PtBaH₂ (R-3m)
functional: AM05
calculated E_gap: 1.52 eV

HfCu₂STe₂ (C2/m)
functional: PET-OMat-S (machine-learned potential)
remark: without LO-TO splitting
ω_max(Γ): 294 cm-1

SnZnNa₂S₄ (I-42m)
functional: r2SCAN
calculated E_gap: 1.84 eV
lab value: SnZnNa2S4 (tetragonal, I-4): band gap 3.1 eV

In₄Se₃S (R3m), -0.5% uniaxial strain along [11-20]
functional: r2SCAN+D3(BJ)
mean strain normal to the load axis: 0.139 %

PdCu2Ag (P4/mmm)
functional: HSE06
density of states N(E) averaged over approximately E_F ± 0.2 eV: 0.206 states/eV per atom

Ag₂RuSc₃ (P4/mmm), -1% uniaxial strain along [001]
functional: PBEsol
lowest optical phonon frequency at Γ (imaginary shown as negative): 78.32 cm-1

zircon-type BNbO₄
functional: r2SCAN
remark: without LO-TO splitting
ω_max(Γ): 986 cm-1

B19 TiPt (Pmma)
functional: PET-OMat-S (machine-learned potential)
lowest optical phonon frequency at Γ (imaginary shown as negative): 65.26 cm-1

TaMgN₂ (I4₁/amd)
functional: MACE-MPA-0 (machine-learned potential)
formation energy from the elements: -1.16 eV atom⁻¹

GaSr₂BaO (P4/mmm)
functional: PBEsol
lowest optical phonon frequency at Γ (imaginary shown as negative): 54.30 cm-1

RuZrK₂O₆ (Fm-3m)
functional: PBEsol+DMFT
maximum long-time d-shell magnetic moment in the paramagnetic phase: 1.090 Bohr magnetons
max. instantaneous d moment: 1.969 Bohr magnetons
m*/m_band: 1.909

ZnBa (Cmcm)
functional: r2SCAN
density of states N(E) averaged over approximately E_F ± 0.4 eV: 0.884 states/eV per atom
direction-averaged ω_p: 2.722 eV
bulk resistivity × MFP, directional mean: 25.21 10⁻¹⁶ Ω m²
energy per atom referenced to the CsCl-type structure: -29.37 meV atom⁻¹

Zn₂Cd₂Mg₂Te₅S (C2)
functional: LDA
calculated direct gap E_g,dir: 0.914 eV

TaTiS (P4/nmm)
functional: r2SCAN+D3(BJ)
calculated E_gap: 0.00 eV

MgCd2Se3 (Cmc21)
functional: HSE06
calculated E_gap: 2.22 eV

Cd₄CsP₂As (P4/mmm)
functional: r2SCAN
calculated E_gap: 0.84 eV

Bi₃Ga₂In (I-4m2)
functional: BLYP
average volume per atom: 38.8 A^3/atom

ZrAgPO₅ (C2/c)
functional: r2SCAN
lowest optical phonon frequency at Γ (imaginary shown as negative): 34.07 cm-1
mean clamped-ion dielectric constant: 3.656
long-wavelength index of refraction (isotropic average): 1.912

Ag₂SrP₂ (I4/mmm)
functional: LDA
formation energy from the elements: -0.50 eV atom⁻¹

Ca₂KRbSb₂ (P4mm)
functional: r2SCAN
a-axis lattice constant: 5.362 Å
unit-cell edge length c: 8.381 Å
crystal density: 3.089 g/cm³
mean distance to the closest neighbouring atom: 3.319 Å
mean nearest-neighbour (NN) distance of calcium for a coordination number of 4: 3.158 Å

Pb5SSe2Te2 (R3m)
functional: MACE-MPA-0 (machine-learned potential)
lowest optical phonon frequency at Γ (imaginary shown as negative): 21.16 cm-1

Cu₄Zn₂Pt (I4/mmm)
functional: HSE06
average volume per atom: 14.4 A^3/atom

GaInZr₄ (I422)
functional: r2SCAN
ab-plane electron-phonon resistivity at 300 K: 57.60 μΩ-cm
c-axis resistivity due to electron-phonon scattering at 300 K: 27.86 μΩ-cm
λ_e-ph: 0.516
electron mean free path λ (300 K): 3.490 nm

YScO₃ (R-3)
functional: PBEsol
remark: without LO-TO splitting
ω_max(Γ): 610 cm-1

LiK₃Cs₂F₆ (C2)
functional: HISS
calculated E_gap: 8.30 eV

AuLaSbH (P3m1)
functional: PET-MAD-S 1.6 (machine-learned potential)
average volume per atom: 20.9 A^3/atom

half-Heusler RuTaSb, +3.6% uniaxial strain along [001], other dimensions held
functional: r2SCAN
mean distance to the closest neighbouring atom: 2.699 Å
d_min(Ta–first shell): 2.699 Å
longest Ta–neighbour distance in the first coordination sphere: 2.699 Å

rock-salt cesium bromide
functional: LDA
average volume per atom: 43.2 A^3/atom

Al₂In₂AsSb₃ (R3m), on the lattice of In2Al2PSb3
functional: r2SCAN
density of states N(E) averaged over approximately E_F ± 0.2 eV: 0.025 states/eV per atom

Al₂Ga₂Sr₂TeS₇ (Cm), +2.4% uniaxial strain along [100]
functional: PBEsol
lowest optical phonon frequency at Γ (imaginary shown as negative): 47.50 cm-1
mean clamped-ion dielectric constant: 5.453
long-wavelength index of refraction (isotropic average): 2.335

NaLi3B2F10 (C2/m), +0.5% biaxial strain in the (001) plane
functional: evGW0@r2SCAN
calculated E_gap: 12.61 eV

Sn₇Se₅Te₂ (R-3m), +2.25% shear strain between [11-20] and [0001]
functional: r2SCAN
calculated E_gap: 0.00 eV